First-principles data

Calculations on dinickel nitride (space group P4_2/mnm, no. 136) with r2SCAN meta-GGA yield a V/N of 9.6 Å^3/atom.
Calculations on TiPd2Al (space group P6_3/mmc, no. 194) with HSE06 hybrid DFT (remark: doubtful: it includes the strain energy of another functional's geometry) yield a formation energy of -0.80 eV atom⁻¹.
With MACE-MPA-0 (machine-learned potential), we obtain for CaZn3In (space group I4mm, no. 107) (biaxially strained by -2% in the (100) plane) an E_strain of 4.219 meV atom⁻¹ and an avg. in-plane stress (+ = tension) of -1.587 GPa.
Calculations on Ta3NbRu2 (space group Pm) with r2SCAN meta-GGA yield a V/N of 16.5 Å^3/atom.